Calculated properties

compound	system	functional	remark	result
V_O complex with 2 N replacing 2 neighboring O, near the a-HfO2/a-In3GaZn2O8 interface	0.1 Å into the a-HfO2 from interface 1	r²SCAN	one site in one model; a metastable level in HSE06; the glass itself may hold the carrier; a nearby site is lower; a lower state of another sort isn't counted; the defect moves or rebonds away from this site; includes a wider rearrangement of the stack; the same calculation in HSE06 missed its lab check	ε(+2/+1) − E_VBM, a-In3GaZn2O8 0.91 eV
interstitial H near the interface of amorphous Al2O3 on amorphous In3GaZn2O8	2.8 Å into the amorphous In3GaZn2O8 from interface 1, bonded to 1 O at charge +1, bonded to 1 In + 1 Zn at charge -1	HISS	one site in one model; a metastable level in HSE06; the same calculation in HSE06 missed its lab check	ε(0/-1) − E_VBM, a-In3GaZn2O8 1.74 eV